First-principles data

PBE+D3(BJ) run on ZrMoS4 [P-6m2], -1.6% biaxial strain in the (0001) plane finished: volume = 19 Å³ per atom
PBE+D3(BJ) run on Sb4Se3Te3 [Pmn21], +1% biaxial strain in the (010) plane finished: lattice parameter a = 4.155 Å, b = 11.99 Å, lattice parameter c = 11.70 Å, volumetric mass density = 6.308 g/cm³, mean NN distance = 2.787 Å, smallest first-neighbour distance of antimony = 2.637 Å
PBEsol run on CoOPdS [R3m, No. 160], biaxially strained by -1% in the (11-20) plane finished: strain component in the direction normal to (11-20) = 1.096 %
r²SCAN+D3(BJ) run on ordered W0.5Mo0.5Te2 [P21/m, No. 11], -1.2% axial strain in the [010] direction finished: lattice parameter a = 6.311 Å, b = 3.457 Å, lattice parameter c = 14.25 Å, volumetric mass density = 8.454 g/cm³, mean NN distance = 2.734 Å, smallest first-neighbour distance of molybdenum = 2.691 Å